Simulation summary

[rev-vdW-DF2] (NH2 + H)/GaN(10-10) at full coverage (one NH2 atop each surface Ga, one H atop each surface N), band of the Ga-N stretch of NH2 bonded to Ga (mixed with the antisymmetric Ga-N stretch of NH bonded to three Ga; skeletal bend at NH bonded to three Ga; 6 modes per cell), cell covering 1.0 square nanometres (remark: not checked against measurements): IR intensity per cell from the dynamic dipole normal to the surface = 86 km/mol
[rev-vdW-DF2] α-cristobalite SiO2(101) with 4.9 single silanols per nm², band of the O-H stretch of weakly hydrogen-bonded OH bonded to Si (one mode per cell) at the reacting site after the step O-HfCl3* + N2H4 → O-HfCl2(NHNH2)* + HCl (earlier: HfCl4 binds at O-H and loses Cl as HCl), 1.6 nm² cell (remark: not checked against measurements; the product may have lower forms): IR intensity per cell from the dynamic dipole normal to the surface = 100 km/mol
[rev-vdW-DF2] otherwise bare Si(001)-2×1, band of the bend of GeH bonded to three Si (4 modes per cell) at the reacting site before the step H* + H* → H2(g) (at neighbouring atoms of two dimers in one row (Ge-H and Ge-H)), cell covering 2.4 square nanometres (remark: not checked against measurements): IR intensity per cell from the dynamic dipole normal to the surface = 0.0 km/mol
[r2SCAN+rVV10] hydroxylated wurtzite ZnO(10-10) surface with 3.0 terminal OH, 3.0 bridging OH and 3.0 adsorbed H2O per nm², band of the O-H stretch of hydrogen-bonded OH bonded to three Zn (4 modes per cell), cell covering 1.3 square nanometres (remark: not checked against measurements): IR intensity per cell from the dynamic dipole normal to the surface = 450 km/mol
[PBEsol] otherwise H-terminated Ge(110), band of the antisymmetric deformation of SiH3 bonded to Ge (2 modes per cell) at the reacting site before the step SiH3* → SiH* + H2(g) (at two bonded surface atoms (Ge-SiH3 and Ge-H)), cell covering 1.4 square nanometres (remark: not checked against measurements): IR intensity per cell from the dynamic dipole normal to the surface = 3.2 km/mol
[rev-vdW-DF2] NH2/NH-terminated β-Si3N4(0001) (6.0 NH2 nm⁻², 6.0 NH nm⁻²), band of the Si-N stretch of NH2 bonded to Si (mixed with the motion of the slab's own bonds; one mode per cell) at the reacting site before the step Mo(CO)6 → Mo(CO)5* + CO, cell covering 1.5 square nanometres (remark: not checked against measurements): IR intensity per cell from the dynamic dipole normal to the surface = 17 km/mol
[r2SCAN+rVV10] H-capped, bilayer-stepped (000-1) surface of the 4H polytype of SiC, band of the umbrella of SiH3 bonded to Si (one mode per cell) at the reacting site after the step SiH2(g) + H* → SiH3* (at a surface Si atom at a step's edge; with very narrow terraces), cell covering 2.6 square nanometres (remark: not checked against measurements; the product may have lower forms): IR intensity per cell from the dynamic dipole normal to the surface = 46 km/mol
[PBEsol] (3 NH2 + NH3)/AlN(0001) with one adsorbate atop every surface Al, band of the antisymmetric N-H stretch of hydrogen-bonded NH3 bonded to Al (3 modes per cell), cell covering 1.0 square nanometres (remark: not checked against measurements; the slab has an unscreened polarization field; rough, from few k-points): total in-plane IR intensity per cell (both components added) = 2800 km/mol
[rev-vdW-DF2] dimerized 2×1 (100) surface of Si0.5Ge0.5 with one hydrogen atom chemisorbed on each dimer atom, band of the Mo-Cl stretch of Cl bonded to Mo (mixed with the skeletal bend at Mo bonded to Cl, two O and Si; one mode per cell) at the reacting site after the step Si-H* + MoO2Cl2 → Si-MoO2Cl* + HCl, cell covering 1.2 square nanometres (remark: not checked against measurements; one random arrangement of the alloy; the product may have lower forms): IR intensity per cell from the dynamic dipole normal to the surface = 7.6 km/mol
[r2SCAN+rVV10] HfO2(-111) (monoclinic, hydroxylated, terminal OH 2.3/nm², bridging OH 2.3/nm²), band of the bend of OH bonded to two Hf (one mode per cell) at the reacting site after the step OH* + CF3COOH → O2CCF3* + H2O, cell covering 1.3 square nanometres (remark: not checked against measurements; the product may have lower forms): IR intensity per cell from the dynamic dipole normal to the surface = 5.2 km/mol
[PBEsol] a-Si2N2O surface model with a mixed termination of NH2 at 1.7/nm², OH at 3.4/nm² and NH at 3.4/nm², band of the bend of OH bonded to Si (the highest in wavenumber of 3 such; 2 modes per cell), cell covering 1.2 square nanometres (remark: not checked against measurements; one small patch, and a learned potential made the glass; rough, from few k-points): total in-plane IR intensity per cell (both components added) = 150 km/mol
[rev-vdW-DF2] amorphous Al2O3 with 7.2 OH/nm², band of the antisymmetric Si-C stretch of CH3 bonded to Si (mixed with the rock of CH3 bonded to Si; 2 modes per cell) at the reacting site after the step O-H* + SiMe3(NMe2) → O-SiMe3* + HNMe2, cell covering 1.1 square nanometres (remark: not checked against measurements; one small patch, and a learned potential made the glass; the product may have lower forms): IR intensity per cell from the dynamic dipole normal to the surface = 2.4 km/mol